According to r2SCAN meta-GGA, the neutral chromium vacancy (V_Cr) in Cr₂TaW (P4/mmm) (32-atom host supercell) has a mean outward shift of the defect site's first shell of neighbours of -0.048 Å and a largest shift of a host atom of 0.070 Å.

At the DFT (PBEsol) level, the (101̄0) surface of B₆CrHf₂ (P6/mmm) (9.2 Å thick film) shows a calculated band gap of 0.00 eV.

According to DFT (PBEsol), a (10-10) film of La6GaSb2 (about 15 Å thick (on the ordered crystal's own axes), with Ce for the outermost La) has a spin polarisation near the Fermi level of 46.00 % and a largest spin moment on one atom of 1.233 μB.

At the HSE06 hybrid DFT level, platinum substituting for hafnium (Pt_Hf) (4-fold site) in Hf₃Si₂ (P4/mbm) (1/24 substitution) shows a density of states within about 0.4 eV of the Fermi level of 0.482 states/eV per atom.

According to HSE06 hybrid DFT, AlInPt₄Sb₂Ti₄ (I4̄) has a density of 9.860 g/cm³, a mean distance to the nearest neighbour of 2.606 Å, a lattice constant a of 6.102 Å, a lattice constant c of 12.28 Å, a mean distance from In to its 10 nearest neighbours of 2.904 Å and a mean distance from Al to its 10 nearest neighbours of 2.846 Å.

At the r2SCAN+rVV10 level, BrN₃Pb (Pnma) shows an energy of formation of -0.13 eV/atom.

According to MACE-MPA-0 (machine-learned potential), the (110) surface of CrMo₄V₄ (I4/mmm) (19.2 Å thick film) has a surface energy of 2.81 J/m2.

According to vdW-DF3-opt1, the (100) surface of Rb2NiSb2 (Cmcm) (11.0 Å film) has a work function of 3.14 eV.

In experiments on undoped BaCu2SnSe4 (Ama2), the band gap is 1.8 eV. According to HISS, vanadium substituting for tin in CBTSe (Ama2) (1/4 substitution) (remark: doubtful) has a calculated widest gap near the Fermi level of 1.337 eV.

According to DFT (PBEsol), C₂Ga₂Mo₃Ti (P3m1) (remark: without LO-TO splitting) has a top optical phonon of 689 cm-1.

At the HSE06 hybrid DFT level, neutral antisite copper on the silicon sublattice (Cu_Si) in Ag₂CuS₄Si (I4̄) (32-atom host supercell) (remark: doubtful: the average over energy may be far from the value at the Fermi level itself, and can even change the other way) shows a density of states within about 0.4 eV of the Fermi level of 0.470 states/eV per atom.

According to HSE06 hybrid DFT, the (100) surface of P₂Pd₈Sb (C2/m) (3.5 Å thick film) (remark: doubtful: it includes the strain energy of another functional's geometry) has a surface energy of 1.28 J/m2.

According to MACE-MPA-0 (machine-learned potential), the neutral tin vacancy (V_Sn) in HfK₂Se₄Sn (P2/m) (32-atom cell, chemical potentials of the pure elements) has a defect formation energy of 0.95 eV.

At the r2SCAN meta-GGA level, neutral antisite silver on the platinum sublattice (Ag_Pt) in AgAu₄Pt (Cmc2₁) (36-atom cell, chemical potentials of the pure elements) (remark: doubtful) shows a defect formation energy of -0.26 eV.

At the MACE-MPA-0 (machine-learned potential) level, AlGa3P2As2 (I4/mmm) (remark: doubtful: the cell and its end members may not have kept one structure) shows an energy of mixing from Al2PAs and Ga2PAs in the P4/mmm structure of 7.520 meV/atom.

According to DFT-LDA, the (101) surface of BiF₄Li (I4₁/a) (9.6 Å thick film) has an electron affinity of 2.16 eV.